LAK on r2SCAN geometries gives a Zn atom (bonded to 4 O; 3.57 Å from the defect) at an O vacancy (charge 0; the missing O was bonded to 3 In and 1 Ga; nearest metals In at 2.0 Å, Ga at 2.0 Å, In at 2.2 Å, In at 2.5 Å and Zn at 3.5 Å) in InGaZnO4 (amorphous, low density, 4.75 g/cm³) (remark: such values missed their lab check; a learned potential made the glass; the sign means little, as η is near 1) a QCC C_Q for Zn-67 of 20.5 MHz.
r2SCAN+rVV10 predicts that the etch reaction ZnO(s) + 2 Hdmae(g) → Zn(dmae)2(g) + H2O(g) (dmae = 2-dimethylaminoethoxide) of ZnO (bulk) in P63mc has an overall energy of reaction per atom etched of 1.01 eV.
r2SCAN+rVV10 predicts that BuSH adsorbed on amorphous SiO2 with 4.1 F per nm² (not dissociated, surface concentration 0.69E14 cm-2) (remark: one small patch, and a learned potential made the glass; the surface is metastable, as it has a lower form) has a deformation energy of the substrate of 0.03 eV, a ΔE_def of the adsorbate of 0.05 eV, an interaction energy (E_int) of the distorted fragments, adsorbate and surface of -0.74 eV and a nonlocal dispersion contribution to the adsorption energy of -0.47 eV.
transition-state theory on r2SCAN+rVV10 gives MoCl5 adsorbed on a full inhibitor layer of methanethiol (bound by MeSH → CH3S* + ½ H2; 7.8 per nm²) on bare molybdenum(110) (at a gas pressure of 10 Pa, in a 1.54 nm² simulation cell) (remark: not checked against measurements; each molecule is taken to wait as the bound ion; the adsorbed precursor is ionized, so this holds only at about one per cell; with estimated vibrations) a log₁₀ of the equilibrium fractional surface coverage of the undissociated molecule at 400 °C, reactions excluded of 0.0.